1. O at an interstitial site in low-density amorphous InGaZnO4, ρ = 4.75 g cm⁻³, at a site where it rests at charge 0 as a peroxide ion, with O bonded to Ga at 1.86 Å, and O bonded to Zn at 1.97 Å, In at 2.14 Å: r2SCAN (remark: a learned potential made the glass; not checked against measurements, and a related check on crystals missed; a single hole may be bound too weakly; one site in one model) E_c − ε(0/-) 0.75 eV, E_c − ε(-/2-) 0.91 eV, ε(0/-) − E_v 0.70 eV, ε(-/2-) − E_v 0.53 eV